r²SCAN+U run on rhombohedral NiGeB2O6(10-14) surface [R-3, No. 148] finished: γ_surf = 1.0 J m⁻²
r²SCAN+rVV10 run on rhombohedral SnPb4TeS4(10-17) surface [R3m, No. 160] finished: γ_surf = 0.4 J m⁻²
DFT-r2SCAN run on LaIr2Al2 [P4/nmm], (100) surface finished: γ_surf = 1.6 J m⁻²
r²SCAN+rVV10 run on monoclinic Bi3Se2S2(110) surface [C2/m, No. 12] finished: γ_surf = 0.1 J m⁻²